Computed values

| formula | symmetry | system | theory | remark | surface formation energy [J m⁻²] |
|---|---|---|---|---|---|
| Cs2SnCl6 (cesium hexachlorostannate) | P-3m1, #164 | (10-10) facet, 6.2 Å film | LDA | doubtful: it includes the strain energy of another functional's geometry | 0.2 |
| RbCrCl3 | C2/c | (110) surface, 12.0 Å film | r²SCAN | not the ground state | 0.1 |
| Ti2MoGa2 | P4/mbm, #127 | (100) facet, 13.5 Å film | BEEF-vdW | doubtful: it includes the strain energy of another functional's geometry | 2.1 |
| NaLi4NBr2 | R-3m | (11-20) surface, 3.8 Å film | HSE12s | doubtful: it includes the strain energy of another functional's geometry | 0.2 |
| MgLaZnIn2 | I-4m2, #119 | (100) facet, 4.5 Å film | r²SCAN+rVV10 | - | 1.1 |
| Ni2SnSb | P-6m2 | (11-20) surface, 7.8 Å film | HSE06 | doubtful: it includes the strain energy of another functional's geometry | 1.3 |
| ZnMoN2 | P63mc, #186 | (11-20) facet, 5.8 Å film | optB88-vdW | doubtful: it includes the strain energy of another functional's geometry | 2.7 |
| MgPb4S2Se3 | R3m, #160 | (11-20) facet, 8.3 Å film | HSE06 | doubtful: the cells may differ in a second way, such as a distortion that only some of them made, so their differences needn't come from the stated change | 0.2 |
| MgZr3Ti2 | P4/mmm, #123 | (110) facet, 6.4 Å film | SevenNet-l3i5 (machine-learned potential) | - | 1.0 |
| YZrGe | P4/nmm, #129 | (100) facet, 16.5 Å film | HSE06 | doubtful: it includes the strain energy of another functional's geometry | 1.6 |
| In3GaPSb3 | Cm, #8 | (010) facet, 4.4 Å film | HSE06 | doubtful: it includes the strain energy of another functional's geometry | 0.4 |
| Mn3Fe3Co | R3m, #160 | (11-20) facet, 6.1 Å film | optPBE-vdW | not the ground state; doubtful: it includes the strain energy of another functional's geometry | 2.7 |
| CoNiCu2 | R-3m, #166 | (11-20) facet, 6.2 Å film | HSE06 | doubtful: it includes the strain energy of another functional's geometry | 1.7 |
| Hf2WTiO8 | Imm2, #44 | (010) facet, 10.1 Å film | HSE06 | doubtful: it includes the strain energy of another functional's geometry | 0.8 |
| V2Au | C2/m, #12 | (001) facet, 17.7 Å film | r²SCAN | - | 1.7 |
| TiRhCoZn | F-43m, #216 | (110) facet, 4.2 Å film | HISS | doubtful: it includes the strain energy of another functional's geometry | 2.4 |
| CaNiSi2 | P63/mmc, #194 | (11-20) facet, 5.8 Å film | r²SCAN+rVV10 | - | 1.4 |
| Heusler ScCu2Ga | Fm-3m | (110) surface, 6.5 Å film | r²SCAN+SOC | - | 1.5 |
| VMo2 | Cmcm, #63 | (010) facet, 6.5 Å film | vdW-DF2 | - | 2.6 |
| AgTlI2 | I4/mcm, #140 | (100) facet, 12.3 Å film | r²SCAN | - | 0.1 |
| MgNbCo2 | Fm-3m, #225 | (110) facet, 4.2 Å film | PBEsol | - | 1.9 |
| CaCuBi | P-62m, #189 | (10-10) facet, 6.2 Å film | r²SCAN | - | 0.8 |
| RbSiH3 | P21/m | (110) surface, 14.0 Å film | HISS+SOC | doubtful: it includes the strain energy of another functional's geometry | 0.1 |
| In4AlP2Sb3 | C2, #5 | (100) facet, 9.7 Å film | PBEsol | - | 0.7 |
| Pd5Zn | P-62m, #189 | (10-10) facet, 16.3 Å film | LDA | doubtful: it includes the strain energy of another functional's geometry | 2.3 |
| Cd3Hg2SeTe4 | R3m | (11-20) surface, 4.5 Å film | BEEF-vdW | doubtful: it includes the strain energy of another functional's geometry | 0.2 |
| CaGe3 | I4/mmm, #139 | (100) facet, 7.6 Å film | HSE06 | doubtful: it includes the strain energy of another functional's geometry | 0.4 |
| CaCuAl | Pnma, #62 | (100) facet, 10.5 Å film | GAM | doubtful: it includes the strain energy of another functional's geometry | 1.1 |
| Nb5Mo | P4/mmm, #123 | (110) facet, 4.6 Å film | HISS | doubtful: it includes the strain energy of another functional's geometry | 2.6 |
| Co3Ni | Pm-3m, #221 | (111) facet, 6.0 Å film | HSE06 | doubtful: it includes the strain energy of another functional's geometry | 1.7 |
| YCu4Zn2 | I4/mmm, #139 | (100) facet, 6.4 Å film | HISS | doubtful: it includes the strain energy of another functional's geometry | 1.4 |
| BaYCo4P4 | P4/mmm | (101) surface, 14.1 Å film | HISS | doubtful: it includes the strain energy of another functional's geometry | 1.2 |